Computed values

Within HSE06 hybrid DFT, Dy2NiMnO6 in P2_1/c is found to have an ε_inf of 5.33, a RI of 2.31, an optical birefringence of 0.055, a sub-bandgap reflectance of 0.156 and an electronic polarizability volume of 15.2 Å³ per formula unit. Within r2SCAN meta-GGA, Cs2KRh(CN)6 in P21/c is found to have an ε_inf of 2.36, a phonon contribution to the static permittivity of 2.82, a RI of 1.54, an optical birefringence of 0.014, a sub-bandgap reflectance of 0.045 and an electronic polarizability volume of 26.7 Å³ per formula unit. Within r2SCAN meta-GGA, SrCaAg2P2 in P-3m1 is found to have an ε_inf of 11.5, a phonon contribution to the static permittivity of 14.7, a RI of 3.39, an optical birefringence of 0.637, a sub-bandgap reflectance of 0.297 and an electronic polarizability volume of 24.5 Å³ per formula unit. CaGeS2 in Pmc21 was studied in HSE06 hybrid DFT, where its ε_inf equals 8.94, its RI equals 2.99, its optical birefringence equals 0.627, its sub-bandgap reflectance equals 0.249 and its electronic polarizability volume equals 14.7 Å³ per formula unit. Sr3CaCu2O6 in Cm was studied in r2SCAN and HSE06, where its ε_inf equals 4.19, its phonon contribution to the static permittivity equals 8.10, its RI equals 2.05, its optical birefringence equals 0.327, its sub-bandgap reflectance equals 0.118 and its electronic polarizability volume equals 20.6 Å³ per formula unit. La13Gd3O24 in C2 was studied in r2SCAN and HSE06, where its ε_inf equals 3.74, its phonon contribution to the static permittivity equals 13.0, its RI equals 1.93, its optical birefringence equals 0.003, its sub-bandgap reflectance equals 0.101 and its electronic polarizability volume equals 81.4 Å³ per formula unit. Within HSE06 hybrid DFT, Sr2MnO3F in P4/nmm is found to have an ε_inf of 3.65, a RI of 1.91, an optical birefringence of 0.170, a sub-bandgap reflectance of 0.098 and an electronic polarizability volume of 10.8 Å³ per formula unit. Within r2SCAN+rVV10 and HSE06, C4H6CuO5 in Pmn21 is found to have an ε_inf of 2.68, a phonon contribution to the static permittivity of 1.22, a RI of 1.64, an optical birefringence of 0.089, a sub-bandgap reflectance of 0.058 and an electronic polarizability volume of 11.9 Å³ per formula unit. Ba2Cu2HfS5 in C2/m was studied in r2SCAN meta-GGA, where its ε_inf equals 7.22, its phonon contribution to the static permittivity equals 18.5, its RI equals 2.69, its optical birefringence equals 0.313, its sub-bandgap reflectance equals 0.209 and its electronic polarizability volume equals 35.8 Å³ per formula unit. Within r2SCAN meta-GGA, Au3SbS3 in R3c is found to have an ε_inf of 9.76, a phonon contribution to the static permittivity of 2.55, a RI of 3.12, an optical birefringence of 0.008, a sub-bandgap reflectance of 0.265 and an electronic polarizability volume of 28.5 Å³ per formula unit. Within HSE06 hybrid DFT, SrCuCrS3 in P2_1/m is found to have an ε_inf of 6.92, a RI of 2.63, an optical birefringence of 0.374, a sub-bandgap reflectance of 0.202 and an electronic polarizability volume of 18.2 Å³ per formula unit. CaNi(AsO4)(OH) in P2_12_12_1 was studied in r2SCAN+U and HSE06, where its ε_inf equals 3.23, its phonon contribution to the static permittivity equals 5.42, its RI equals 1.80, its optical birefringence equals 0.030, its sub-bandgap reflectance equals 0.081 and its electronic polarizability volume equals 9.96 Å³ per formula unit. In experiments on CaNi(AsO4)(OH) (P212121), the refractive index is 1.77 (nickelaustinite, at 589 nm, least principal value, natural, contains some Cu, Zn, Fe, Mg, Co). Within r2SCAN+U and HSE06, MgCoF6 in P-31c is found to have an ε_inf of 2.64, a phonon contribution to the static permittivity of 2.88, a RI of 1.63, an optical birefringence of 0.003, a sub-bandgap reflectance of 0.057 and an electronic polarizability volume of 7.37 Å³ per formula unit. Within HSE06 hybrid DFT, Mg3Mn2O8 in Cmce is found to have an ε_inf of 3.81, a RI of 1.95, an optical birefringence of 0.034, a sub-bandgap reflectance of 0.104 and an electronic polarizability volume of 16.2 Å³ per formula unit. LaP3O9·3H2O in P-6 was studied in HSE06 hybrid DFT, where its ε_inf equals 2.46, its RI equals 1.57, its optical birefringence equals 0.051, its sub-bandgap reflectance equals 0.049 and its electronic polarizability volume equals 18.8 Å³ per formula unit. Within HSE06 hybrid DFT, K2Ga2O(BO3)2 in P321 is found to have an ε_inf of 2.45, a RI of 1.57, an optical birefringence of 0.072, a sub-bandgap reflectance of 0.049 and an electronic polarizability volume of 14.4 Å³ per formula unit. Within r2SCAN and r2SCAN+rVV10, SrMo2O5(SeO3)2 in P-1 is found to have an ε_inf of 3.84, a phonon contribution to the static permittivity of 7.18, a RI of 1.96, an optical birefringence of 0.328, a sub-bandgap reflectance of 0.105 and an electronic polarizability volume of 26.9 Å³ per formula unit. wurtzite-derived Mg2PN3 was studied in r2SCAN meta-GGA, where its ε_inf equals 3.97, its phonon contribution to the static permittivity equals 5.31, its RI equals 1.99, its optical birefringence equals 0.028, its sub-bandgap reflectance equals 0.110 and its electronic polarizability volume equals 7.69 Å³ per formula unit. Ta2O5 in Cmcm was studied in r2SCAN meta-GGA, where its ε_inf equals 4.09, its phonon contribution to the static permittivity equals 10.7, its RI equals 2.02, its optical birefringence equals 0.051, its sub-bandgap reflectance equals 0.114 and its electronic polarizability volume equals 11.9 Å³ per formula unit. Experiment gives Ta2O5 (phase not stated) an electronic permittivity of 4.8 and a refractive index of 2.28 (at 400 nm). Cs2NaBiCl6 in Fm-3m was studied in r2SCAN and r2SCAN+rVV10 (remark: has imaginary modes), where its ε_inf equals 2.97, its phonon contribution to the static permittivity equals 5.78, its RI equals 1.72, its optical birefringence equals 0.000, its sub-bandgap reflectance equals 0.070 and its electronic polarizability volume equals 29.5 Å³ per formula unit. Within r2SCAN meta-GGA, Ag2ZnGeS4 in Pmn2_1 is found to have an ε_inf of 6.32, a phonon contribution to the static permittivity of 2.63, a RI of 2.51, an optical birefringence of 0.110, a sub-bandgap reflectance of 0.186 and an electronic polarizability volume of 26.2 Å³ per formula unit. Within r2SCAN meta-GGA, Ca5SnS6 in C2/m is found to have an ε_inf of 5.50, a phonon contribution to the static permittivity of 12.7, a RI of 2.35, an optical birefringence of 0.008, a sub-bandgap reflectance of 0.162 and an electronic polarizability volume of 40.4 Å³ per formula unit. La2InGaO6 in P2_1/c was studied in r2SCAN meta-GGA, where its ε_inf equals 4.55, its phonon contribution to the static permittivity equals 19.6, its RI equals 2.13, its optical birefringence equals 0.030, its sub-bandgap reflectance equals 0.131 and its electronic polarizability volume equals 16.8 Å³ per formula unit. CrSbSe3 in P2_1/m was studied in HSE06 hybrid DFT, where its ε_inf equals 12.7, its RI equals 3.56, its optical birefringence equals 1.180, its sub-bandgap reflectance equals 0.316 and its electronic polarizability volume equals 23.0 Å³ per formula unit.